DFT results

We ran WC on Y6LuGaO (F-43m) (remark: doubtful: it includes the strain energy of another functional's geometry) and found that its mixing energy relative to Y6Ga2O and Y6Lu2O in the Fm-3m structure is 44.22 meV/atom.